- unfunctionalized ZrN(100), ordered monolayer of the thiol C8H18S (R-SH → RS* + ½ H2, R = octyl), molecular coverage 3.18 nm⁻², 1 per periodic cell: rev-vdW-DF2 (remark: this kind of calculation missed its lab check; such changes were mostly too negative) coating-induced work function change 0.85 eV
- AlN (aluminum nitride), Ti-Ge pair (Ti_Al–Ge_Al), charge +1, spin 1/2, about Cs symmetry, nucleus: Al with 4 N at 1.87 to 1.90 Å, 2.97 Å from the atom with the most spin, mean of 2 alike: PBEsol on HSE06 geometries (remark: the isotropic part lacks core polarization) ²⁷Al Fermi contact coupling A_iso 6.71 MHz, ²⁷Al dipolar hyperfine coupling b (A∥ = a_iso + 2b) 0.56 MHz
- amorphous indium gallium oxide with an atomic In:Ga ratio of 3:1, Ga atom (neighbours O at 1.81, 1.87 and 1.87 Å; H at 1.56 Å; nearest metal Ga at 3.04 Å; 1.56 Å from the defect) at an O vacancy holding one H (charge -1; as H on metal; the missing O was bonded to 2 In and 2 Ga; nearest metals Ga at 1.8 Å, In at 2.3 Å, In at 2.6 Å, Ga at 3.4 Å and Ga at 3.5 Å): r2SCAN (remark: such values missed their lab check; a learned potential made the glass; the structure isn't a minimum in HSE06; it may ionize in a larger cell; metals trap two of the electrons, and in HSE06 such forms are almost never as stable as charge +1; includes a lasting rearrangement of the glass) C_Q(⁷¹Ga) 20.1 MHz, asymmetry parameter of the nuclear quadrupole interaction 0.70
- monoclinic HfO2 [P21/c], Nb on Hf's site next to interstitial H, charge -1, spin 1/2, about C1 symmetry, nucleus: O with 3 Hf at 2.14 to 2.19 Å, 1 Nb at 2.25 Å and 1 H at 2.26 Å, 2.25 Å from the atom with the most spin: r2SCAN on HSE06 geometries ¹⁷O quadrupole coupling constant 0.90 MHz, Voronoi spin population of the atom 0.017 electrons
- the reaction SiI2N(CH3)2* → SiIN(CH3)2* + I* on Si/Ti-terminated C54-TiSi2(131) (axes a < b < c): harmonic transition-state theory on r2SCAN+rVV10//rev-vdW-DF2 (remark: the same calculation in rev-vdW-DF2 missed its lab check on barriers; a bond is so stretched that an adsorbate may be little more than its pieces; no saddle was found on the path) log10 kb (s⁻¹ per site, unit coverages) at 300 °C -0.2
- the gas-phase protolysis ReCl5 + HN(CH3)2 → Re(N(CH3)2)Cl4 + HCl: r2SCAN-D4//ωB97X-D3(BJ) (remark: the same calculation in ωB97M-V missed its lab check on transition metals' reaction enthalpies; strong spin-orbit coupling is left out) 298 K reaction enthalpy -57.3 kJ mol⁻¹
- clean GaAs(001)-c(4×4)β, strained by +3.0% in its plane, neutral Al atom on Ga's site, 1.35 nm² simulation cell: rev-vdW-DF2//r2SCAN+rVV10 (remark: r2SCAN+rVV10 missed its lab check) energy change on moving the solute from the ninth to the third atomic layer (negative if favourable) 0.05 eV, energy change on moving the solute from the ninth to the fifth atomic layer (negative if favourable) 0.00 eV, segregation energy E(atomic layer 7) − E(atomic layer 9) 0.00 eV
- MnCl2(10-14), reaction Mn(dmpe)* + 2 Cl* → Mn vacancy + MnCl2(dmpe)(g) (dmpe = 1,2-bis(dimethylphosphino)ethane) at a top Mn atom (originally bonded to 5 Cl), 1.58 nm² cell: ωB97M-V//r2SCAN+rVV10 (remark: not checked against measurements) desorption energy (E_des) of the etch product 3.35 eV